Simulation summary

At the r2SCAN level, a C vacancy with added H near the interface of SiO2 on the polar faces of 4H-SiC (3.8 Å into the 4H-SiC from interface 1, the Si face, (0001), of 4H-SiC against SiO2) (remark: one site in one model; shallow levels aren't counted; the passivant doesn't stay bonded at the defect) shows a most stable defect charge state at the valence-band edge of 4H-SiC of 3 e and a defect charge state with the Fermi level at the conduction band edge of 4H-SiC of -1 e.